DFT results

r2SCAN run on monoclinic barium magnesium disilicate (110), O-terminated, with O and Si beneath finished: perpendicular relaxation of the outermost oxygen atoms away from the slab's central plane = -0.37 angstrom
r2SCAN run on Zr3RuO (Cmcm), (001) surface, ending in half a plane of O over Zr finished: perpendicular relaxation of the outermost oxygen atoms away from the slab's central plane = -0.22 angstrom
r2SCAN run on bilayer lanthanum nickelate-2222 (100) (Cmcm), O-terminated, with La beneath finished: perpendicular relaxation of the outermost oxygen atoms away from the slab's central plane = -0.05 angstrom
r2SCAN+U run on O4TiV (010) (Cm), O4TiV-terminated, with O4TiV beneath finished: perpendicular relaxation of the outermost vanadium atoms away from the slab's central plane = -0.19 angstrom, perpendicular relaxation of the outermost titanium atoms away from the slab's central plane = -0.15 angstrom
r2SCAN+U run on Ge2NaO6V (110) (C2/c), GeO-terminated, with O beneath finished: perpendicular relaxation of the outermost oxygen atoms away from the slab's central plane = -0.11 angstrom, perpendicular relaxation of the outermost germanium atoms away from the slab's central plane = 0.21 angstrom
r2SCAN run on CN2Zr3 (0001) (P-3m1), terminated by a half layer of Zr, with N beneath finished: perpendicular relaxation of the outermost zirconium atoms away from the slab's central plane = -0.26 angstrom
r2SCAN run on Ti3P-type SiTa3 (100), Ta-terminated, with Si and Ta beneath finished: perpendicular relaxation of the outermost tantalum atoms away from the slab's central plane = -0.34 angstrom
r2SCAN run on CaO4Sn2 (110) (Imma), terminated by a half layer of Sn, with O beneath finished: perpendicular relaxation of the outermost tin atoms away from the slab's central plane = -0.40 angstrom